Y-Ag-In compound Y12Ag5In (space group #71), (211) face by r2SCAN meta-GGA -> γ_surf 1.13 J m⁻²
KLi3SiO4 (space group #87) by r2SCAN meta-GGA -> crystallographic density D_x 2.59 g/cm3, formation energy ΔE_cp relative to the most competing phases 13 meV atom⁻¹, cohesive energy per atom 4.89 eV/atom
lead tin tantalum telluride (Pb8Sn7TaTe16) (space group #8), (010) face by r²SCAN+rVV10 -> γ_surf 0.40 J m⁻²
Au2AlBO4 (space group #82) by r2SCAN meta-GGA -> magnetic moment 0.00 μ_B/atom
Bi24RhSb7Se48 (space group Cm) by r²SCAN+rVV10 -> computed E_g 0.92 eV
In4Sb2S9 (space group #11) by a calculation of effective masses (r²SCAN on HSE06+D3's structure, without spin-orbit coupling) -> absolute CBM offset between spin channels 0.00 eV, energy of the next band above the CBM at the same k-point, relative to the CBM 0.17 eV, minimum splitting between the top two valence bands near the VBM 0.00 eV, lowest hole effective mass in any crystal direction 1.05 m_e, largest principal effective mass of holes 35.27 m_e, splitting between the spin-up and spin-down valence band maxima 0.00 eV
La3Cu9Al2 (space group Immm) by r2SCAN meta-GGA -> enthalpy of formation -0.22 eV/atom
(001)-oriented Cs2Sb3Te6 surface (space group #12) by r²SCAN+rVV10 -> γ_surf 0.28 J m⁻²
Zr3C (space group R-3m), dilute Yb solute by r2SCAN meta-GGA -> E_sol(Yb) 0.31 eV, enthalpy of dissolution per Yb atom at saturation 0.31 eV, Yb-induced volume change per dopant atom 5.6 Å^3
BiNiO3 (space group P-1) by r²SCAN+U+rVV10 -> enthalpy of formation -1.20 eV/atom
niobium vanadium silicide (NbVSi4) (space group #3) by r2SCAN meta-GGA -> compression modulus 184 GPa
praseodymium mercury oxide (Pr2HgO2) (space group #139) by r2SCAN meta-GGA -> compression modulus 70 GPa